Calculated properties

Compound & Symmetry & Theory & Remark & Result \\
\hline
Sr$_3$SnO(110) (Pm$\bar{3}$m) with a Li(110) (Im$\bar{3}$m) overlayer & - & r2SCAN+rVV10 & - & work of separation 0.949 J/m^2; shortest interatomic distance across the interface 1.95 Å; Φ(film) − Φ(substrate) 1.47 eV \\
PtTe2 on Mo0.75W0.25S2 & - & r2SCAN+rVV10 with HSE06 band edges & - & conduction band offset E$_c$(top layer) − E$_c$(bottom layer) 0.0838 eV \\
Ba$_2$ZnBi$_2$(011) (Ibam) with a DyH$_2$(110) (Fm$\bar{3}$m) overlayer & - & r2SCAN+rVV10 & this method failed a lab check: work of separation & work of separation 0.996 J/m^2 \\
Ag$_3$AsSe$_3$(11$\bar{2}$0) (R3c) with a TiSi$_2$(021) (Cmcm) overlayer & - & r2SCAN+rVV10 & - & shortest interatomic distance across the interface 2.27 Å; interface dipole potential step ΔV 0.135 eV \\
single-layer PbI$_2$ in contact with PtTe & - & r2SCAN+rVV10 & - & unrelaxed interfacial cleavage energy 0.215 J/m^2; vertical separation d$_z$ at the interface 3.64 Å; work function Φ of the contact 4.79 eV; vacuum level shift on adding the 2D layer -0.0765 eV \\
Ni(111)/TiO2-terminated SrTiO$_3$(001) (cubic perovskite type) interface & - & r2SCAN+rVV10 with HSE06 band edges & - & Φ$_{Bn}$ 0.461 eV \\
Ir$_3$Sr in contact with HfSiO$_4$ & - & r²SCAN & a learned potential made the glass; this method failed a lab check: effective work function on HfO₂ & effective work function (EWF) 3.89 eV \\
TiN(100) (Fm$\bar{3}$m) with a TiSi$_2$(111) (Fddd) overlayer & - & r2SCAN+rVV10 & - & work of separation 1.21 J/m^2; shortest interatomic distance across the interface 1.84 Å; Φ(film) − Φ(substrate) 1.73 eV \\
ScAlO$_3$(110) (Pnma) with an YZn(111) (Pm$\bar{3}$m) overlayer, lattice match 3 & - & r2SCAN+rVV10 & this method failed a lab check: work of separation & work of separation 2.01 J/m^2 \\
SrAgP(0001) (P6$_3$/mmc) with a TiW(111) (Fd$\bar{3}$m) [bcc (111)] overlayer & - & r2SCAN+rVV10 with HSE06 band edges & this method failed a lab check: a barrier's change between two metals on one substrate & Φ$_{Bn}$ 0.905 eV; Φ$_{Bp}$ 0.0379 eV \\
2D heterostructure BN/GaSe & - & r2SCAN+rVV10 with HSE06 band edges & this method failed a lab check: barrier for holes & valence band offset E$_v$(bottom layer) − E$_v$(top layer) 0.368 eV \\
Fm-3m HoAs(100) on Amm2 BaTiO3(100) & - & r2SCAN+rVV10 & this method failed a lab check: work of separation & work of separation 1.88 J/m^2 \\
BeO(11$\bar{2}$0) (P6$_3$mc) with a WC(10$\bar{1}$0) (P$\bar{6}$m2) overlayer & - & r2SCAN+rVV10 & - & shortest interatomic distance across the interface 1.58 Å; interface dipole potential step ΔV 1.58 eV \\
P63/mmc Ti2AlN(0001) on P42/nmc HfO2(100), fit 3 & - & r2SCAN+rVV10 with HSE06 band edges & this method failed a lab check: a barrier's change between two metals on one substrate & Φ$_{Bn}$ 1.20 eV; Φ$_{Bp}$ 5.11 eV \\
BaTiO$_3$(100) (Amm2) with a HfC(100) (Fm$\bar{3}$m) overlayer & - & r2SCAN+rVV10 with HSE06 band edges & this method failed a lab check: a barrier's change between two metals on one substrate & Φ$_{Bn}$ 0.265 eV; Φ$_{Bp}$ 3.25 eV \\
MoP(10$\bar{1}$0) (P$\bar{6}$m2) with a LuRh$_2$(100) (Fd$\bar{3}$m) overlayer & - & r2SCAN+rVV10 & - & work of separation 3.74 J/m^2; shortest interatomic distance across the interface 2.23 Å; Φ(film) − Φ(substrate) -0.897 eV \\
AlAs(110) (F$\bar{4}$3m) on top of Si$_3$N$_4$(10$\bar{1}$0) (P31c), lattice match 2 & - & r2SCAN+rVV10 with HSE06 band edges & - & valence band offset E$_v$(film) − E$_v$(substrate) 1.72 eV; conduction band offset E$_c$(film) − E$_c$(substrate) -2.44 eV \\
PbI$_2$(0001) (P6$_3$mc) [4H polytype] on top of CuInS$_2$(110) (I$\bar{4}$2d) & - & r2SCAN+rVV10 with HSE06 band edges & - & valence band offset E$_v$(film) − E$_v$(substrate) -1.12 eV; conduction band offset E$_c$(film) − E$_c$(substrate) -0.105 eV \\
intermetallic La$_2$MgNi$_{16}$ & R3m, #160 & r²SCAN & - & incompressibility 150 GPa \\
Fd-3m LaNi2(110) on R3m InSe(0001), fit 2 & - & r2SCAN+rVV10 & this method failed a lab check: work of separation & work of separation 1.37 J/m^2 \\
LaAlO$_3$(110) (Pm$\bar{3}$m) with a Ti$_6$O(10$\bar{1}$0) (P$\bar{3}$1c) overlayer & - & r2SCAN+rVV10 & - & shortest interatomic distance across the interface 1.99 Å; interface dipole potential step ΔV 0.487 eV \\
CdCN$_2$(01$\bar{1}$2) (R$\bar{3}$m) with a CdS(10$\bar{1}$0) (P6$_3$mc) overlayer & - & r2SCAN+rVV10 & - & work of separation 0.511 J/m^2; shortest interatomic distance across the interface 2.36 Å; interface dipole potential step ΔV 0.785 eV \\
AlAs(110) (F$\bar{4}$3m) with a LiPd(10$\bar{1}$0) (P$\bar{6}$m2) overlayer & - & r2SCAN+rVV10 with HSE06 band edges & this method failed a lab check: a barrier's change between two metals on one substrate & Φ$_{Bn}$ 0.866 eV; Φ$_{Bp}$ 1.11 eV \\
CdZnTe$_2$(112) (P$\bar{4}$m2) [zincblende (110)] on top of Y$_2$O$_3$(110) (Ia$\bar{3}$) & - & r2SCAN+rVV10 with HSE06 band edges & - & valence band offset E$_v$(film) − E$_v$(substrate) 2.35 eV; conduction band offset E$_c$(film) − E$_c$(substrate) -1.80 eV \\
F-43m VFeSb(110) on Pca21 HfO2(110) & - & r2SCAN+rVV10 & - & work of separation 1.64 J/m^2; shortest interatomic distance across the interface 1.85 Å; interface dipole potential step ΔV 1.34 eV \\
CaP(10$\bar{1}$0) (P$\bar{6}$2m) with a Pd(110) (Fm$\bar{3}$m) overlayer & - & r2SCAN+rVV10 & this method failed a lab check: work of separation & work of separation 3.03 J/m^2 \\
Pm-3m LaMg(110) on R3m InSe(0001) & - & r2SCAN+rVV10 & this method failed a lab check: work of separation & work of separation 1.52 J/m^2 \\
MgCl$_2$(0001) (P$\bar{3}$m1) with a Cu(110) (Fm$\bar{3}$m) overlayer & - & r2SCAN+rVV10 & - & shortest interatomic distance across the interface 2.82 Å; interface dipole potential step ΔV 0.942 eV \\
W3Co on amorphous HfSiO4 & - & r²SCAN & a learned potential made the glass; this method failed a lab check: effective work function on HfO₂ & effective work function (EWF) 4.24 eV \\
β-Al0.75Ga1.25O3/β-Al0.25Ga1.75O3 on β-Ga2O3(001) & - & a dielectric-dependent hybrid + SOC & - & conduction band offset E$_c$(second layer) − E$_c$(first layer) -0.438 eV; calculated band gap E$_g$ of the first layer 5.71 eV; calculated band gap E$_g$ of the second layer 5.23 eV \\
Si$_2$N$_2$O(010) (Cmc2$_1$) with a Sr$_2$Nb$_5$O$_9$(001) (P4/mmm) overlayer & - & r2SCAN+rVV10 & - & shortest interatomic distance across the interface 1.64 Å; interface dipole potential step ΔV -2.06 eV \\
SrMg$_2$N$_2$(10$\bar{1}$1) (P$\bar{3}$m1) with an AlN(11$\bar{2}$0) (P6$_3$mc) overlayer, lattice match 3 & - & r2SCAN+rVV10 & - & work of separation 1.67 J/m^2; shortest interatomic distance across the interface 1.84 Å; interface dipole potential step ΔV 1.93 eV \\